DFT results

When AgFeCr2O8 [P-3m1] is calculated with r2SCAN+U, the computed band gap is 1.22 eV.
When Rb₂Ag₂PuS₄ [#12] is calculated with r2SCAN+rVV10, the computed band gap is 0.51 eV.
When TiNiPdAl [#216] is calculated with r2SCAN, the computed band gap is 0.00 eV.
When Sr3AsN [C2/m] is calculated with HSE06, the computed band gap is 0.94 eV.
We ran HSE06 on CuMn₃Br₈ [#12] and found that its computed band gap is 1.36 eV.
We ran HSE06 on C₄H₆N₁₁NaO₂ [#15] and found that its computed band gap is 4.15 eV.
When Rb8O3Cl2 [C2/m] is calculated with HSE06, the computed band gap is 1.92 eV.
When Cs₆AgCl₅ [#12] is calculated with r2SCAN+rVV10, the computed band gap is 2.85 eV.
We ran HSE06 on As2Se [P-3m1] and found that its computed band gap is 0.00 eV.
We ran HSE06 on CuC₁₀N₂H₈Br₄ [#2] and found that its computed band gap is 2.82 eV.
We ran r2SCAN+rVV10 on KErSnI₆ [#149] (remark: 4f levels left out) and found that its computed band gap is 3.19 eV.
We ran HSE06 on FeSnF6 [C2/m] and found that its computed band gap is 2.47 eV.
We ran HSE06 on CoCr₂GeO₆ [#146] and found that its computed band gap is 4.00 eV.
We ran HSE06 on ZnCo₃(P₂O₇)₂ [#14] and found that its computed band gap is 4.37 eV.
When CaAc₂RhO₆ [#14] is calculated with HSE06, the computed band gap is 1.68 eV.
When Cs₃Pr₂PmSe₆ [#12] is calculated with HSE06 (remark: 4f levels left out), the computed band gap is 2.57 eV.